Compound  Symmetry  System  Method  Remark  Result
antiparallel WS2-on-MoS2 heterobilayer with AbA CbC stacking  -  sites lettered from the bottom, anions in capitals, strained to a common lattice, in an applied vertical field D/ε0, positive upward, atoms held fixed, steps are vacuum above minus below, without the applied field's own drop  rev-vdW-DF2  not checked against measurements  electrostatic potential step at -2 V/nm -2046.9 mV; electrostatic potential step at -1 V/nm -1006.3 mV; electrostatic potential step at -0.4 V/nm -382.0 mV; electrostatic potential step at 0 V/nm 34.3 mV; electrostatic potential step at 0.4 V/nm 450.5 mV; electrostatic potential step at 1 V/nm 1075.0 mV
isolated S⁰–Fe⁰ atom pair  -  lowest electronic state found, relative to the separated-atom limit  scalar-relativistic CCSD(T)  not checked against measurements  interaction energy (1.8 Å apart) -2.404 eV
amorphous In-Zn oxide (In:Zn = 5:1)  -  O atom (bonded to 4 In; 3.10 Å from the defect) at interstitial H (charge -1; as a hydroxyl; nearest metals In at 2.5 Å, In at 2.6 Å, In at 2.6 Å, In at 2.7 Å and In at 3.0 Å)  HSE06 on r²SCAN geometries  such values missed their lab check; a learned potential made the glass; it may ionize in a larger cell; metals trap two of the electrons, and in HSE06 such forms are almost never as stable as charge +1; includes a lasting rearrangement of the glass  quadrupole coupling C_Q of ¹⁷O -3.70 MHz
Ru adatom on free-standing O-doped 1H-MoS2 monolayer (one upper-face S replaced by O)  -  at the transition state for crossing the sheet  r²SCAN+rVV10  -  height above the sheet's mid-plane -0.24 Å; Bader charge of Ru 0.29 e; Hirshfeld moment of Ru 0.00 μB; net spin moment 0 μB; shortest Ru-S distance 2.24 Å; shortest Ru-Mo distance 2.34 Å
polar orthorhombic (Pca21) Hf0.5Zr0.5O2 with Gd on 3.12% of the cation sites and F on 1.56% of the anion sites  -  stress-free, one quasi-random Zr16Hf15GdO63F cell, uniform polarization reversal through the tetragonal structure  GGA-PBEsol  the same calculation in r2SCAN+rVV10 missed its lab check; real films switch at far lower fields  intrinsic coercive field from the path's steepest slope (forward) 12.5 MV/cm; intrinsic coercive field from the path's steepest slope (backward) 13.1 MV/cm
ZrIn3  I4/mmm  r2SCAN structure  r²SCAN with spin–orbit coupling + Boltzmann transport with a constant mean free path  the same calculation in r2SCAN missed its lab check; so anisotropic that a polycrystal's value can lie far from the mean  apparent carrier density from the size of the mean Hall coefficient at 295 K 5.41 ×10²² cm⁻³; Hall mobility at 295 K per nm of mean free path 0.506 cm²/(V s)
Zn vacancy with extra H near the interface of a-Al2O3 deposited on a-InGaZn4O7  -  at a depth of 2.4 Å in amorphous InGaZn4O7 from interface 1  HISS  one site in one model; includes a wider rearrangement of the stack; not checked against measurements  binding energy (positive if bound) relative to a free H atom (charge 0 before and after) 5.64 eV; binding energy (positive if bound) relative to a free H atom (Fermi level at the VBM of amorphous InGaZn4O7) 7.21 eV; binding energy (positive if bound) relative to a free H atom (Fermi level at mid-gap of amorphous InGaZn4O7) 4.62 eV; binding energy (positive if bound) relative to a free H atom (Fermi level at the CBM of amorphous InGaZn4O7) 2.92 eV
gas-phase reaction SnF4(PH3) → SnF4 + PH3  -  -  PBE0-D3(BJ)  not checked against measurements  bond dissociation enthalpy at 298 K 58.4 kJ/mol; reaction entropy at 298 K and 1 bar 129 J/(mol K)
InGaZnO4 in the amorphous phase  -  Zn atom (bonded to 4 O; 1.99 Å from the defect) at an O vacancy (charge +2; the missing O was bonded to 2 In and 1 Zn; nearest metals Zn at 2.0 Å, In at 2.1 Å, In at 2.3 Å, Zn at 2.7 Å and Zn at 3.1 Å)  r²SCAN  not checked against measurements; a learned potential made the glass; without the cell's charged background, about 0.2 eV higher per unit of positive charge; with the core hole its sign may differ  initial-state Zn 1s binding-energy shift (relative to its element's mean in the defect-free film) 0.28 eV; initial-state Zn 1s binding-energy shift (relative to the same atom without the defect) 0.53 eV
the gas-phase ion-pair formation e⁻ + Hf(vinyl)(OMe)3 → Hf(OMe)3⁺ + C2H3⁻ + e⁻  -  -  r²SCAN-D4//ωB97X-D3(BJ)  not checked against measurements  thermochemical threshold energy at 0 K 9.01 eV
alpha-quartz SiO2  P3221  interstitial Cu, charge +2, spin 1/2, about C1 symmetry, nucleus: O with 2 Si at 1.68 to 1.69 Å and 1 Cu at 1.89 Å, 1.89 Å from the atom with the most spin, mean of 2 alike  HSE  -  principal ¹⁷O hyperfine value (smallest in size) -18.5 MHz; principal ¹⁷O hyperfine value (middle in size) -18.6 MHz; principal ¹⁷O hyperfine value (largest in size) -51.0 MHz; core-polarization part of the isotropic ¹⁷O hyperfine coupling 7.63 MHz
clean ruthenium (0001) surface  -  reaction RuCpEt(CO)2 → Ru(C5H5)Et(CO)* + CO* (RuCpEt(CO)2 = dicarbonyl(cyclopentadienyl)(ethyl)ruthenium) at a full inhibitor layer of bis(dimethylamino)dimethylsilane (bound by SiMe2(NMe2)2 → SiC6H17N2* + ½ H2; 1.9 per nm²), less one molecule per cell,, in-plane cell area 1.57 nm²  r²SCAN+rVV10  an unconfirmed saddle  reacting Ru-C distance at the transition state (shorter of two) 1.85 Å; reacting Ru-C distance at the transition state (longer of two) 2.55 Å
dimerized (100) face of Si0.5Ge0.5 (2×1 reconstruction, every dimer atom singly H-terminated)  -  reaction Si-H* + SiMe3(NMe2) → Si-SiMe3* + HNMe2 (SiMe3(NMe2) = (dimethylamino)trimethylsilane), 1.22 nm² periodic slab, gas held at 10 Pa  transition-state theory on optB88-vdW//r²SCAN+rVV10  r2SCAN+rVV10 missed its lab check on sticking probabilities; one random arrangement of the alloy; with estimated vibrations  log10 of the rate constant of the reaction from the adsorbed state in s⁻¹ (250 °C) -1.9
SiGe (F-43m) with C on 3.7% of the Si sites (8.7×10²⁰ cm⁻³)  -  ordered alloy, periodic array of neutral dopants, at the undoped r2SCAN lattice, no spin-orbit coupling  HSE06 on r²SCAN geometries  not checked against measurements  number of free carriers per dopant in the host's bands 0.00; calculated band gap of the undoped host 1.100 eV
isolated Sn⁰–Ta⁰ atom pair  -  lowest-energy spin-unrestricted solution found  scalar-relativistic r²SCAN  -  net number of unpaired spins (1.6 Å apart) 3; net number of unpaired spins (2.4 Å apart) 3
gaseous SiMeEt  -  name: ethyl(methyl)silicon  r²SCAN-D4//ωB97X-D3(BJ)  not checked against measurements  vertical ionization energy 7.84 eV; adiabatic ionization energy 7.36 eV; vertical electron affinity 0.57 eV; anion vertical detachment energy 0.77 eV